| Formula | Symmetry | System | Functional | Remark | Result |
|---|---|---|---|---|---|
| MoRuIrO6 | P3m1 | -3.6% biaxial strain in the (0001) plane, other dimensions held | PBEsol+DMFT | - | largest screened d-shell local moment in the paramagnetic phase 1.757 Bohr magnetons; max. instantaneous d moment 2.122 Bohr magnetons |
| MoWGe$_{2}$Si$_{2}$ | C2/m, no. 12 | under 2.5 GPa pressure | PBEsol+DMFT | - | largest screened d-shell local moment in the paramagnetic phase 0.017 Bohr magnetons; max. instantaneous d moment 1.687 Bohr magnetons; quasiparticle mass renormalisation 1.034 |
| Sc$_{2}$FeCo$_{3}$ | R$\bar{3}$m, no. 166 | -0.8% equibiaxial strain in (0001) | PBEsol+DMFT | - | largest screened d-shell local moment in the paramagnetic phase 1.143 Bohr magnetons; max. instantaneous d moment 2.039 Bohr magnetons; quasiparticle mass renormalisation 2.024 |
| VAu$_{2}$ | Immm, no. 71 | - | PBEsol+DMFT | not the ground state | largest screened d-shell local moment in the paramagnetic phase 2.249 Bohr magnetons; max. instantaneous d moment 2.757 Bohr magnetons |